DFT (PBEsol) predicts that rhombohedral Cr2 Mn1 Pb1 Se6 (R3) has a density of states within about 0.2 eV of the Fermi energy of 0.318 states/eV per atom, a spin polarisation in the vicinity of the Fermi level of 78.19 % and a largest atomic spin magnetic moment of 3.286 μ_B. DFT (r2SCAN) predicts that monoclinic Ag5 Sc1 (C2/m) (+2% isotropic strain within the (010) plane) has an a-axis length of 9.527 angstrom, a unit-cell parameter b of 3.906 angstrom, a cell parameter along the c axis of 6.110 angstrom, a ρ of 8.967 g/cc, a mean nearest-neighbour distance of 2.886 angstrom and a d$_{min}$(Ag–first shell) of 2.872 angstrom. As measured, Na2O (Fm-3m) has a density of 2.36 g/cm³. DFT (r2SCAN) predicts that Na2O (P63/mmc) has a ρ of 1.556 g/cc, a mean nearest-neighbour distance of 2.282 angstrom, an a-axis length of 3.643 angstrom, a cell parameter along the c axis of 11.51 angstrom and a minimum distance from Na to any other atom of 2.282 angstrom. hybrid DFT (HSE06) gives hexagonal Mo1 N4 W1 (P-6m2) a cell volume per atom of 9.3 Å^3/atom. rVV10 gives orthorhombic C2 N2 S3 (Pnma) (at 4 GPa) a hole eff. mass (directional harmonic avg.) of 1.977 m₀. MACE-MPA-0 (machine-learned potential) gives Ti2ZrGeO8 (I-42m) a cell volume per atom of 10.6 Å^3/atom. DFT (r2SCAN) predicts that monoclinic Ag3 Ba2 Cu1 O4 (C2/m) (-1.2% isotropic strain within the (001) plane) has a d$_{max}$ from Ba to its first coordination shell of 2.930 angstrom and a strain perpendicular to the (001) plane of 1.345 %. hybrid DFT (HSE06) predicts that BaRhPb3 (I4mm) (remark: without LO-TO splitting) has a maximum zone-center phonon frequency (no LO-TO splitting) of 169 1/cm. DFT (PBEsol) predicts that MgZn5S4Te2 (R3) has an elastic stiffness constant C$_{13}$ of 38.20 GPa, an elastic stiffness constant C$_{33}$ of 116.5 GPa, an elastic stiffness constant C$_{44}$ of 21.29 GPa, a Hill-averaged Poisson ratio of 0.318, a longitudinal wave velocity of the polycrystalline aggregate of 4.662 km/s and a polycrystalline shear wave velocity of 2.410 km/s. DFT (PBEsol) gives orthorhombic Co1 Si2 Y1 (Cmcm) a density of states within about 0.2 eV of the Fermi energy of 0.498 states/eV per atom. DFT-LDA predicts that hexagonal In1 Pd3 Sn2 (P-6m2) (at 4 GPa) has a density of states within about 0.2 eV of the Fermi energy of 0.490 states/eV per atom. DFT (r2SCAN) predicts that tetragonal Fe1 O4 V4 (I4/m) has a density of states within about 0.2 eV of the Fermi energy of 0.275 states/eV per atom, a spin polarisation in the vicinity of the Fermi level of -15.37 % and a largest atomic spin magnetic moment of 2.350 μ_B. DFT (r2SCAN) predicts that monoclinic Ni1 Rh2 (C2/m) has a net spin moment of 0.63 Bohr magnetons per atom. PBEsol+DMFT gives MoAl5 (P6322) a largest persistent d-electron local moment in the paramagnet of 0.096 μ_B, an instantaneous d-shell moment (maximum over sites) of 1.727 μ_B and a QP mass enhancement of 1.057. PET-OMat-S (machine-learned potential) predicts that hcp Fe (+1% [1-100] uniaxial strain) has a total energy per atom referenced to zero strain of 0.952 meV per atom and a σ$_{uniaxial}$ (tensile > 0) of 3.130 GPa. DFT (PBEsol) predicts that 2H-BaNiO3 (P63/mmc) (+2% biaxial strain in the (0001) plane, other dimensions held) has an electron band mass of 1.41 m₀.